DFT results

A fluorine-for-oxygen substitution (F_O) in cuprite-type Ag2O (1 in every 8 substituted) was studied in DFT (PBE) (remark: doubtful), where its substitution energy equals -0.49 eV.

A cadmium-for-antimony substitution (Cd_Sb) in tetragonal CuMnSb (I-4m2, #119) (1 in every 8 substituted) was studied in DFT-LDA (remark: doubtful: it includes the strain energy of another functional's geometry), where its substitution energy equals 0.67 eV.